Computed values

When the oxygen recoil atom in InGaZnO4 (IGZO) (layered, Ga/Zn-ordered structure, axes b < a < c, bonded to 3 In and 1 Zn, 182-atom cell at 0 K, kicked along [0.04 1 0.49], 31° from pointing at a bonded neighbour, on a line that passes 1.1 Å from the O atom 2.6 Å ahead, one trajectory after a recoil of 20.6 eV) is calculated with r2SCAN molecular dynamics, the final PKA distance d_final from its starting site is 3.4 Å.
When an In atom (bonded to 5 O; 3.61 Å from the defect) at an O vacancy (charge +2; the missing O was bonded to 2 Ga and 1 Zn; nearest metals Ga at 2.5 Å, Zn at 2.7 Å, Ga at 2.7 Å, Ga at 2.9 Å and Ga at 3.1 Å) in amorphous InGaZnO_x (In/Ga/Zn molar ratio 1/2/1) is calculated with r²SCAN (remark: not checked against measurements; a learned potential made the glass; without the cell's charged background, about 0.2 eV higher per unit of positive charge; with the core hole its sign may differ), the initial-state indium 1s core-electron binding energy minus its mean value in the film without defects is -0.39 eV and the defect-induced initial-state shift in the In 1s binding energy of the same atom is 0.03 eV.
When a Ga atom (bonded to 6 O; to 5 O without the defect; 2.37 Å from the defect) at interstitial H (charge -1; as a hydroxyl; nearest metals Zn at 2.3 Å, Ga at 2.4 Å, Zn at 2.9 Å, Ga at 2.9 Å and Ga at 3.1 Å) in amorphous ternary oxide containing gallium and zinc in a mole ratio of 2 to 1 is calculated with r²SCAN (remark: not checked against measurements; a learned potential made the glass; metals trap two of the electrons; includes a lasting rearrangement of the glass; without the cell's charged background, about 0.2 eV higher per unit of positive charge; with the core hole its sign may differ), the initial-state gallium 1s core-electron binding energy minus its mean value in the film without defects is -0.77 eV and the defect-induced initial-state shift in the Ga 1s binding energy of the same atom is -0.57 eV.
When Te adatom on a freestanding 2H-WSe2 monolayer is calculated with HSE (remark: such sites, shapes and spins missed their lab check), the net magnetic moment from spin at q = +1 is 1 μ_B, the dNN(Te–Se), q = +1 is 2.48 Å, the vertical height of Te above the outermost atomic layer of the monolayer, charge state +1 is 2.40 Å, the Bader charge of Te for the defect in charge state +1 is 0.11 e, the net magnetic moment from spin at q = 0 is 0.0 μ_B and the dNN(Te–Se), q = 0 is 2.47 Å.